Simulation summary

| Compound | Space group | Functional | E_form [eV per atom] | experiment |
|---|---|---|---|---|
| BaPuO3 | Pm-3m | DFT-r2SCAN | -3.29 | BaPuO3 (phase not stated): formation enthalpy = -1654.2 kJ/mol (single crystal, 298 K, calorimetry) |
| BaCdO₂ | Pnma | r²SCAN+rVV10 | -2.12 | - |
| HfTaB2 | Amm2 | DFT-r2SCAN | -0.83 | - |
| La₃AlGe | Fmmm | DFT-r2SCAN | -0.60 | - |